DFT results

crystal; space group; theory; net magnetic moment μ [μB/atom]
Ge2MoN4; P63/mmc; r²SCANh; 0.00